We ran HSE06+rVV10 on r²SCAN+rVV10 geometries on one K atom on free-standing monolayer 1T-TiS2 with two S vacancies, one in each face and as close as they can be (remark: the same calculation in r2SCAN+rVV10 missed its lab check; the empty opening is metastable) and found that its transition-state energy for penetration relative to the free atom is -0.82 eV and its transition-state energy for passing through the sheet, relative to an adatom on the pristine sheet is 2.35 eV. We ran r²SCAN+rVV10 on one Na atom on a free-standing octahedral (1T) HfS₂ monolayer missing one S atom from its upper face (remark: this method missed its lab check) and found that its transition-state energy for penetration relative to the free atom is 1.36 eV, its energy relative to bulk Na at the transition state for passing through is 2.50 eV and its transition-state energy for passing through the sheet, relative to an adatom on the pristine sheet is 3.76 eV. We ran rev-vdW-DF2 on one Sc atom on free-standing monolayer 1H-NbS2 with two S vacancies, one in each face and as close as they can be (remark: the same calculation in r2SCAN+rVV10 missed its lab check) and found that its transition-state energy for penetration relative to the free atom is -4.32 eV, its energy relative to bulk Sc at the transition state for passing through is -0.20 eV and its transition-state energy for passing through the sheet, relative to an adatom on the pristine sheet is 2.57 eV. We ran r²SCAN+rVV10 on single Ga atom on freestanding pristine monolayer 1T-HfS₂ (remark: this method missed its lab check; may not be converged) and found that its transition-state energy for penetration relative to the free atom is 2.09 eV and its energy relative to bulk Ga at the transition state for passing through is 5.13 eV. When a single Pt adatom on suspended single-layer 1H-MoS₂ in which one vertical S pair is replaced by O is calculated with HSE06+rVV10 on r²SCAN+rVV10 geometries (remark: the same calculation in r2SCAN+rVV10 missed its lab check), the transition-state energy for penetration relative to the free atom is 0.65 eV and the transition-state energy for passing through the sheet, relative to an adatom on the pristine sheet is 3.53 eV. When one Mo atom on free-standing monolayer 1H-WSe2 with O in place of one Se of the upper face is calculated with rev-vdW-DF2 on r²SCAN+rVV10 geometries (remark: the same calculation in r2SCAN+rVV10 missed its lab check), the transition-state energy for penetration relative to the free atom is -0.65 eV and the transition-state energy for passing through the sheet, relative to an adatom on the pristine sheet is 0.18 eV. We ran RPBE on r²SCAN+rVV10 geometries on one Zr atom on free-standing monolayer graphene with a V2 defect singly H-terminated at all 4 rim sites (remark: the same calculation in r2SCAN+rVV10 missed its lab check) and found that its transition-state energy for penetration relative to the free atom is -1.56 eV and its transition-state energy for passing through the sheet, relative to an adatom on the pristine sheet is -0.17 eV. We ran rev-vdW-DF2 on one Bi atom on a free-standing 1H-TaS₂ sheet with an O impurity on one S site of the upper surface (remark: the same calculation in r2SCAN+rVV10 missed its lab check) and found that its transition-state energy for penetration relative to the free atom is 2.62 eV, its energy relative to bulk Bi at the transition state for passing through is 5.40 eV and its transition-state energy for passing through the sheet, relative to an adatom on the pristine sheet is 4.99 eV. We ran rev-vdW-DF2 on r²SCAN+rVV10 geometries on one Ta atom on suspended single-layer 1T-PtS₂ with a closest-spaced pair of V_S, one per face (remark: the same calculation in r2SCAN+rVV10 missed its lab check; may not be converged; the empty opening is metastable) and found that its transition-state energy for penetration relative to the free atom is -6.61 eV. We ran RPBE on r²SCAN+rVV10 geometries on isolated Ta atom on a suspended pristine GaSe monolayer (remark: the same calculation in r2SCAN+rVV10 missed its lab check; the highest hop lies on one face, not in the crossing) and found that its transition-state energy for penetration relative to the free atom is -0.82 eV. When one Hf atom on a free-standing octahedral (1T) PtS₂ monolayer missing one S atom from its upper face is calculated with r²SCAN+rVV10 (remark: this method missed its lab check), the transition-state energy for penetration relative to the free atom is -4.65 eV, the energy relative to bulk Hf at the transition state for passing through is 2.04 eV and the transition-state energy for passing through the sheet, relative to an adatom on the pristine sheet is 1.18 eV. When one Li atom on suspended single-layer 1T-ZrS₂ with a closest-spaced pair of V_S, one per face is calculated with r²SCAN+rVV10 (remark: this method missed its lab check; the empty opening is metastable), the transition-state energy for penetration relative to the free atom is -1.07 eV, the energy relative to bulk Li at the transition state for passing through is 0.55 eV and the transition-state energy for passing through the sheet, relative to an adatom on the pristine sheet is 1.99 eV.